- dinickel silicide [Pnma, orthorhombic], Sn impurity, rich limits set by the pure elements or spontaneous vacancies, ignoring other compounds: RPBE on r2SCAN geometries (remark: the same calculation in r2SCAN missed its lab check; this route is in doubt) activation energy for Ni-vacancy-mediated diffusion at equilibrium under Ni-rich conditions, referenced to the most stable site 5.07 eV, Si-rich equilibrium activation enthalpy of diffusion via V_Ni, with its most stable site as the zero of energy 1.98 eV